r²SCAN with HSE06's shift gives amorphous Ba-doped HfO2 (15 cation % Ba) (remark: a learned potential made the glass) a computed Tauc gap of 5.56 eV and a refractive index at 633 nm of 2.010.

r²SCAN with HSE06's shift predicts that a-Sn-In-Zr-Al-O (cation ratio Sn:In:Zr:Al = 55:19:18:8) (remark: a learned potential made the glass) has a computed Tauc gap of 2.92 eV and a refractive index at 633 nm of 2.053.

r²SCAN with HSE06's shift gives a-Nb-Ti-W-Si-O (cation ratio Nb:Ti:W:Si = 62:20:11:7) (remark: a learned potential made the glass) a computed Tauc gap of 4.13 eV.

r²SCAN with HSE06's shift gives amorphous In/Si-doped SnO2 (12 cation % In and 8 cation % Si) (remark: a learned potential made the glass) a computed Tauc gap of 2.39 eV and a refractive index at 633 nm of 2.036.

r²SCAN with HSE06's shift gives a-Si-Al-Mg-O (cation ratio Si:Al:Mg = 46:36:18) (remark: a learned potential made the glass) a computed Tauc gap of 6.05 eV and a refractive index at 633 nm of 1.582.

r²SCAN with HSE06's shift gives a-Al38.8Mg3.8O48.2N9.2 (remark: a learned potential made the glass) a computed Tauc gap of 4.57 eV and a refractive index at 633 nm of 1.732.

r²SCAN with HSE06's shift predicts that a-Zr15.1Hf10.4Si7Sr6.2O41.7N19.6 (remark: a learned potential made the glass) has a computed Tauc gap of 3.73 eV and a refractive index at 633 nm of 2.181.

r²SCAN with HSE06's shift predicts that a-Nb-Hf-Ta-O (cation ratio Nb:Hf:Ta = 45:44:11) (remark: a learned potential made the glass) has a computed Tauc gap of 4.38 eV and a refractive index at 633 nm of 2.164.

r²SCAN with HSE06's shift predicts that amorphous germanium-arsenic-phosphorus-selenium (22 at.% Ge, 26 at.% As, 14 at.% P and 38 at.% Se) (remark: a learned potential made the glass; this method failed a lab check: Tauc gap, between like materials) has a computed Tauc gap of 1.12 eV.

r²SCAN with HSE06's shift gives amorphous germanium-arsenic-antimony-tellurium (22 at.% Ge, 24 at.% As, 22 at.% Sb and 32 at.% Te) (remark: a learned potential made the glass; this method failed a lab check: Tauc gap, between like materials) a computed Tauc gap of 0.428 eV.

r²SCAN with HSE06's shift predicts that a-Si22.6Ca15.6B5.2O32.8N23.8 (remark: a learned potential made the glass) has a computed Tauc gap of 5.10 eV and a refractive index at 633 nm of 1.788.

r²SCAN with HSE06's shift predicts that amorphous Zr-doped Al2O3 (15 cation % Zr) (remark: a learned potential made the glass) has a computed Tauc gap of 5.57 eV and a refractive index at 633 nm of 1.789.

r²SCAN with HSE06's shift gives amorphous Ge28Sb12Se60 (remark: a learned potential made the glass; this method failed a lab check: Tauc gap, between like materials) a computed Tauc gap of 1.45 eV.

r²SCAN with HSE06's shift gives amorphous Ba-doped GeO2 (23 cation % Ba) (remark: a learned potential made the glass) a computed Tauc gap of 4.37 eV and a refractive index at 633 nm of 1.757.

r²SCAN with HSE06's shift gives a-Ta-Ti-Pb-O (cation ratio Ta:Ti:Pb = 46:31:23) (remark: a learned potential made the glass) a computed Tauc gap of 4.03 eV and a refractive index at 633 nm of 2.214.

r²SCAN with HSE06's shift gives amorphous Ge22Se66S12 (remark: a learned potential made the glass; this method failed a lab check: Tauc gap, between like materials) a computed Tauc gap of 1.81 eV.